Simulation summary

Ca2Au2Sn3 [C2/m] by DFT-r2SCAN => permittivity at 633 nm (ε1) -8.1, permittivity at 633 nm (ε2) 17
Ca2Cu2In [C2/c] by DFT-r2SCAN => permittivity at 633 nm (ε1) -11, permittivity at 633 nm (ε2) 11
CoSn-type iron monostannide by DFT-r2SCAN => permittivity at 633 nm (ε1) -4.8, permittivity at 633 nm (ε2) 15
orthorhombic Pd8Zn2In [No. 71] by DFT-r2SCAN => permittivity at 633 nm (ε1) -5.6, permittivity at 633 nm (ε2) 21
tetragonal Ag7Al [No. 123] by DFT-r2SCAN => permittivity at 633 nm (ε1) -19, permittivity at 633 nm (ε2) 3.7
tetragonal VFeNiPt [No. 119] by DFT-r2SCAN => permittivity at 633 nm (ε1) 5.6, permittivity at 633 nm (ε2) 34
tetragonal VMnCo2 [No. 123] by DFT-r2SCAN => permittivity at 633 nm (ε1) 4.7, permittivity at 633 nm (ε2) 37
rhombohedral Ca2PdGa [No. 160] by r²SCAN+rVV10 => permittivity at 633 nm (ε1) -7.9, permittivity at 633 nm (ε2) 5.7
TiZn2 [Fd-3m] by DFT-r2SCAN => permittivity at 633 nm (ε1) -4.6, permittivity at 633 nm (ε2) 20
tetragonal Ca2Sc4As3O2 [No. 139] by DFT-r2SCAN => permittivity at 633 nm (ε1) 3.2, permittivity at 633 nm (ε2) 3.7
trigonal ScHf3Sn2C2 [No. 156] by DFT-r2SCAN => permittivity at 633 nm (ε1) 3.7, permittivity at 633 nm (ε2) 16
monoclinic La4GeAs2Se [No. 10] by r²SCAN+rVV10 => permittivity at 633 nm (ε1) 5.8, permittivity at 633 nm (ε2) 7.9